Task: estimate the TPSSh result for MgZnHg2Te4 in I-42m, #121 (+1% biaxial strain parallel to (001)).
Answer: theoretical minimum direct band gap 1.043 eV

Task: estimate the evGW0@r2SCAN result for BaSrLaBiO6 in Cm, #8.
Answer: theoretical minimum direct band gap 4.360 eV and median optical excitation energy 9.930 eV

Task: estimate the TASK result for Na4LiI5 in R-3m, #166.
Answer: theoretical minimum direct band gap 6.733 eV

Q: What does HSE06+D3 give for SiBr3 in R-3?
A: The theoretical minimum direct band gap is 5.363 eV.

Task: estimate the HSE06 result for Cd5SnS5Se in Pm, #6 (at the lattice parameters of Pb5SnS5Se).
Answer: theoretical minimum direct band gap 1.793 eV

Q: What does MN15-L give for Sr4Sn3O10 in I4/mmm, #139 (+2.4% biaxial strain parallel to (100))?
A: The theoretical minimum direct band gap is 3.182 eV.

Q: What does M06-SX give for In3AlP2Sb2 in Cm?
A: The theoretical minimum direct band gap is 0.850 eV.

Task: estimate the DD-RSH-CAM result for Mg2GeS4 in P-3m1, #164.
Answer: theoretical minimum direct band gap 3.377 eV